scalar-relativistic r²SCAN gives an isolated Sc⁰–Rb⁰ atom pair (lowest electronic state found, the interaction energy over the bare nuclei's repulsion) (remark: not checked against measurements) a φ(r = 0.25 Å) of 0.187, a φ(r = 0.3 Å) of 0.147, a φ(r = 0.35 Å) of 0.119, a φ(r = 0.4 Å) of 0.0950, a φ(r = 0.45 Å) of 0.0754 and a φ(r = 0.5 Å) of 0.0610.

rev-vdW-DF2 with HSE06 band edges gives N_O in alpha-alumina (#167) (with the pure elements as reservoirs) (remark: not checked against measurements) an energy of defect formation with the Fermi level at the gap centre of 4.58 eV and a favoured charge state with the Fermi energy at the middle of the band gap of -1 e.

HSE06 on r²SCAN+rVV10 geometries gives Ba-alloyed SrZrO3 perovskite with 4 Ba on the Sr sublattice per 8 formula units (one quasi-random cell, stress-free, space group Pmm2) (remark: not checked against measurements) a theoretical energy gap of 5.02 eV.

RPBE + transition-state theory with r²SCAN vibrations predicts that AlMo3 (#223) (0.2 at.% excess Mo) (remark: the same calculation in r2SCAN missed its lab check on diffusion in compounds; a lower path may exist) has an Arrhenius activation energy of the Al net-transport diffusion coefficient (not the tracer one) at 300 °C of 5.55 eV, a log10 of the mass-transport (non-tracer) diffusion coefficient of Al in cm²/s at 100 °C of -75.7, a log10 of the mass-transport (non-tracer) diffusion coefficient of Al in cm²/s at 300 °C of -49.9 and a log10 of the mass-transport (non-tracer) diffusion coefficient of Al in cm²/s at 400 °C of -42.6.

r²SCAN + SOC predicts that C15 ScIr2 (Fd-3m) (r2SCAN structure) (remark: the lattice has imaginary phonons at 295 K in one or more functionals) has an average carrier speed at the Fermi level of 2.49 ×10⁵ m/s.

ωB97M-V//r²SCAN+rVV10 gives the reaction O-H* + Hf(NMe2)4 → O-Hf(NMe2)3* + HNMe2 (Hf(NMe2)4 = tetrakis(dimethylamido)hafnium) on a-HfO2 slab with 6.7 surface OH per nm² (1.19 nm² cell) (remark: r2SCAN+rVV10 missed its lab check on barriers; a lower path may exist; one patch of a glass that a learned potential made) a ΔE‡ relative to the separated reactants of -2.13 eV.

ωB97M-V/SMD//B3LYP-D4 predicts that the formation of Ta(O)(OH)2(NH2) and Ta(O)F(OH)2 from HF and Ta(O)(OH)2(NHTa(O)(OH)2) in an aqueous medium (undissociated molecules at 1 mol/L in pure water, no explicit solvent) (remark: checked against only a few measurements; the continuum hydrates HF too weakly) has a Gibbs free energy of reaction at 25 °C of -75.4 kJ/mol and a reaction electronic energy of -76.9 kJ/mol.

HSE06 hybrid DFT gives Re on Sn's site in alpha-SnO (P4/nmm) (remark: a charge may not be stable; this method missed its lab check) a most positive stable charge of 1 e and a lowest charge state that is stable of 0.00 e.

DD-RSH-CAM predicts that Cu on Li's site in ferroelectric LiTaO3 (R3c) (remark: less sure for a partly filled d or f shell; this method missed its lab check) has a trap level E_t − E_v (2+/+) of 1.74 eV, a trap depth E_c − E_t (2+/+) of 4.88 eV, a trap level E_t − E_v (+/0) of 4.83 eV and a trap depth E_c − E_t (+/0) of 1.79 eV.

PW6B95-D3(BJ)//ωB97X-D3(BJ) predicts that the gas-phase oxidative addition RhCp + H2O → RhHCp(OH) (remark: the same calculation in ωB97M-V missed its lab check on activation energies) has an activation enthalpy at 298 K relative to the separated reactants on the triplet surface of 48.4 kJ/mol.

transition-state theory on HSE06-D3(BJ)//r²SCAN+rVV10 gives the reaction SiH2(g) + H* → SiH3* (insertion in a surface bond) at a surface Ga atom on H-covered GaN(0001) (H on three top atoms in four, 1.05 nm² cell) (remark: not checked against measurements) a log10 k_ads→TS (k in s⁻¹) at 700 °C of 10.4, a log10 k_ads→TS (k in s⁻¹) at 900 °C of 10.9 and a log10 k_ads→TS (k in s⁻¹) at 1100 °C of 11.2.

RPBE//rev-vdW-DF2 gives the reaction Ru(dmpd)2* + O* → Ru(dmpd)* + CH3C(CH2)CHC(CH3)CH2O* on Ru(0001) (dmpd: 2,4-dimethylpentadienyl) (remark: this method puts whole depositions too far uphill) a ΔE_r (each adsorbed species calculated separately) of -0.94 eV.

harmonic transition-state theory on optB88-vdW//rev-vdW-DF2 gives the formation of Hhfac* and NH2* from hfac* and NH3* on Cu(111) (Hhfac: hexafluoroacetylacetone (enol), hfac: hexafluoroacetylacetonate) (remark: the same calculation in rev-vdW-DF2 missed its lab check on barriers) a log10(k_rev/s⁻¹) at 300 °C, per site at unit coverages of 12.0.

transition-state theory on optB88-vdW//r²SCAN+rVV10 predicts that the reaction O-H* + HfCp2Me2 → O-Hf(C5H5)2Me* + CH4 (HfCp2Me2 = bis(cyclopentadienyl)dimethylhafnium) on amorphous Ta2O5 with 4.7 OH per nm² (1.27 nm² cell, gas at 10 Pa) (remark: not checked against measurements; one patch of a glass that a learned potential made; the slab has a lower form) has an Arrhenius desorption energy E_des of the gaseous product, T = 250 °C of 0.19 eV and a 250 °C desorption rate constant of the gaseous product, as log10(k/s⁻¹) of 11.3.

HSE06 ΔSCF on r²SCAN geometries gives the As_Si-O_C complex in 4H-silicon carbide (4H polytype, charge +1, on the C site with 4 Si at 1.88 to 1.90 Å and the Si site with 4 C at 1.88 to 1.89 Å, atom: C with 3 Si at 1.85 to 1.90 Å and 1 As at 1.97 Å, 2.0 Å from the defect) (remark: such values missed their lab check) a C 1s binding energy shift with respect to the corresponding site in the pristine bulk of 0.60 eV and a C 1s core-level binding energy shift relative to the average over C sites in the perfect crystal of 0.57 eV.

transition-state theory on ωB97M-V//r²SCAN+rVV10 predicts that (cyclopentadienyl)tris(dimethylamido)hafnium adsorbed on a full inhibitor layer of butyl(dimethylamino)dimethylsilane (bound by SiMe2(nBu)(NMe2) + H* → SiC6H15* + C2H7N; 2.1 per nm²), less one molecule per cell, on a-SiO2 slab with 4.1 surface OH per nm² (1.45 nm² cell, gas at 10 Pa) (remark: not checked against measurements; one patch of a glass that a learned potential made; the slab has a lower form; with estimated vibrations) has a log10 of the equilibrium fractional coverage of the molecular (non-dissociated) precursor state at 250 °C, ignoring its reactions of -5.7.

DFT (PBEsol) gives the Σ21 (541)[-111] symmetric tilt grain boundary in bcc Ta (remark: the same calculation in r2SCAN missed its lab check; may depend on the cell's size) a grain boundary formation energy of 1.206 J m⁻².

ωB97M-V//ωB97X-D3(BJ) gives the splitting of a free RhCl(CO) molecule into neutral Rh(CO) and Cl fragments (remark: not checked against measurements; a ground state's spin is unsure) a bond dissociation energy D_0 of 3.28 eV.

r²SCAN+rVV10 gives (2,4-dimethylpentadienyl)(ethylcyclopentadienyl)ruthenium adsorbed on NH2/NH-terminated amorphous Si3N4 (4.3 NH2/nm², 4.3 NH/nm²) (1.16 nm² cell) (remark: one patch of a glass that a learned potential made; the slab has a lower form) a shortest adsorbate–surface C–H distance (C of the adsorbate, H of the surface) of 2.32 Å and a net Bader charge on the adsorbed molecule of 0.00 e.

scalar-relativistic PBE0 predicts that an isolated Br⁰–Lu⁰ atom pair (lowest electronic state found, head-on collision, by centre-of-mass energy) (remark: not checked against measurements) has an apsis of the collision at 1000 eV of 0.673 Å and an apsis of the collision at 3000 eV of 0.4966 Å.

scalar-relativistic PBE0 gives an isolated I⁰–Cs⁰ atom pair (lowest electronic state found, head-on collision, by centre-of-mass energy) (remark: not checked against measurements) an apsis of the collision at 1 eV of 2.363 Å, an apsis of the collision at 3 eV of 2.258 Å, an apsis of the collision at 10 eV of 2.032 Å, an apsis of the collision at 30 eV of 1.726 Å, an apsis of the collision at 100 eV of 1.352 Å and an apsis of the collision at 300 eV of 1.039 Å.

ωB97M-V/SMD//B3LYP-D4 predicts that the aqueous oxidation of the Si-Si bond of SiH2-Si on an edge of a ten-atom cage cut from silicon and capped with H, as on a (100) face (a cluster model of silicon) by peracetic acid (3 further explicit waters, etchant at 1 mol/L, one-step oxidation) (remark: this method missed its lab check) has a complexation free energy at 25 °C (reactant complex minus separated reactants) of 23.4 kJ/mol, a Gibbs energy of the transition state relative to the separated reactants (2 Si-O bonds form, Si-Si breaks, O-O breaks and H transfer, 25 °C) of 120.6 kJ/mol and a G_rel of the product complex (25 °C, reference: infinitely separated reactants) of -445.3 kJ/mol.

r2SCAN meta-GGA predicts that interstitial H at the Σ9 (221)[1-10] symmetric tilt grain boundary in CsCl-type NiAl (one solute atom per 0.74 nm²) (remark: not checked against measurements) has a lowest segregation energy relative to an interstitial site in bulk NiAl (negative = favored) of -0.57 eV.

transition-state theory on r²SCAN+rVV10 (no better than guessing on published processes) gives the initial uptake of (1,3-cyclohexadiene)(p-cymene)ruthenium after the inhibitor acetic acid (100 Pa; a full layer wherever it stays) on bare Ru(0001) as against amorphous SiO2 with 4.1 × 10¹⁴ OH/cm² (precursor at 10 Pa) (remark: this method missed its lab check on sticking probabilities; first steps on ideal surfaces, not a film's selectivity; one patch of a glass that a learned potential made; the limits are for a further step that takes 1 s or no time; the slab has a lower form; this approach missed its lab check on selectivity; uptake on Ru(0001) is rough; uptake on SiO2 may be too low) a lower bound on the uptake rate on Ru(0001) relative to that on SiO2 at 150 °C, as log10 of -19.0, a lower bound on the uptake rate on Ru(0001) relative to that on SiO2 at 250 °C, as log10 of -14.9, an upper limit of log10(R_Ru(0001)/R_SiO2) for uptake at 150 °C of -6.1 and an upper limit of log10(R_Ru(0001)/R_SiO2) for uptake at 250 °C of -1.8.

HSE06 hybrid DFT predicts that interstitial oxygen near the interface between amorphous SiO2 and the underlying amorphous InGaZnO4 (3.0 Å into the amorphous InGaZnO4 from interface 2, bonded to 1 In + 1 O at charge +1, bonded to 3 In at charge -2) (remark: one site in one model; one charge is only metastable; the glass itself may hold the carrier; includes a wider rearrangement of the stack; this method missed its lab check; includes rebonding) has a ΔQ (0/-1) of 22.2 amu^½ Å.

scalar-relativistic r²SCAN predicts that an isolated He⁰–Cs⁰ atom pair (lowest electronic state found, head-on collision, by centre-of-mass energy) (remark: not checked against measurements) has an apsis of the collision at 1 eV of 2.108 Å, an apsis of the collision at 3 eV of 1.769 Å, an apsis of the collision at 10 eV of 1.384 Å, an apsis of the collision at 30 eV of 1.030 Å, an apsis of the collision at 100 eV of 0.720 Å and an apsis of the collision at 300 eV of 0.4878 Å.

LC-ωPBE-D3(BJ)/SMD//B3LYP-D4 gives Y–O bond cleavage in YF2(H2O)-OY(OH)2(H2O) (a cluster model of Y2O3) by F⁻ in aqueous solution (3 further explicit waters, etchant at 1 mol/L, a path on which the metal first binds the new group) (remark: this method missed its lab check; includes the metal's uptake of water; the metal may hold too few waters; forms with a further bridge, which can be much lower, were left out) a complexation free energy at 25 °C (reactant complex minus separated reactants) of -55.3 kJ/mol, a free energy of the Y–F bond-forming transition state TS1 relative to the isolated reactants at 25 °C of -29.8 kJ/mol, a ΔG of the first intermediate (bond unbroken, new non-aqua ligand on the metal) vs. separated reactants at 25 °C of -70.9 kJ/mol, a free energy of the second transition state (2 hydrogen transfers) with respect to the isolated reactants at 25 °C of -33.0 kJ/mol, a free energy of intermediate 2, with the bond unbroken and a new non-aqua ligand on the metal centre, relative to the isolated reactants at 25 °C of -34.5 kJ/mol and a relative Gibbs energy of TS3 (Y-O scission, 25 °C, separated reactants = 0) of -27.4 kJ/mol.

PBE0-D3(BJ)//ωB97X-D3(BJ) predicts that the gas-phase ligand exchange TaF5 + SiH3N(CH3)2 → Ta(N(CH3)2)F4 + SiH3F (remark: not checked against measurements) has a molar reaction enthalpy Δ_rH at T = 298 K of -27.3 kJ/mol.

r2SCAN meta-GGA predicts that C diffusion in the fcc Ag matrix, away from grain boundaries (remark: this method missed its lab check) has a migration barrier of the interstitial C of 0.85 eV.

rev-vdW-DF2 predicts that an adlayer of CH3CH(CH2)CH3 on Al/Rh-terminated RhAl(110) (1.01 nm² cell) (remark: not checked against measurements; a forced packing, past saturation) has an E_f per adsorbate at 6.9 nm⁻² (average, referenced to CH4(g) and H2(g)) of 3.77 eV.

HSE06 on r²SCAN geometries gives an O atom (bonded to 1 In and 3 Zn; 3.46 Å from the defect) at an O vacancy holding two H (charge 0; as two H on metals; the missing O was bonded to 2 In and 1 Ga; nearest metals Ga at 1.8 Å, In at 2.1 Å, Zn at 3.0 Å, In at 3.2 Å and Zn at 3.4 Å) in amorphous In-Ga-Zn oxide (In:Ga:Zn = 5:1:6) (remark: such values missed their lab check; a learned potential made the glass; includes a lasting rearrangement of the glass) a ¹⁷O quadrupolar coupling constant C_Q of 1.94 MHz.

rev-vdW-DF2 predicts that SiH3Br* → SiH3* + Br* on the Si-terminated tetragonal WSi2(112) surface has a transition-state Si–Br bond length for the bond being broken of 2.42 Å, a transition-state imaginary-mode wavenumber with immobile slab atoms, sign dropped of 128 1/cm, a net QTAIM charge on the adsorbate in the transition state of -0.08 e and a ZPE correction to E_a,fwd of -0.02 eV.